rhombohedral perovskite lanthanum aluminium oxide, (Ca_La–Mg_Al) defect complex, in its lowest form at each charge
functional: HSE06
remark: rough, as the host's stress is far from linear; the pair may not be bound; not checked against measurements
pressure coefficient of the transition level's height above the valence band (0/-2): -6 meV/GPa
pressure coefficient of the transition level's depth below the conduction band (0/-2): -3 meV/GPa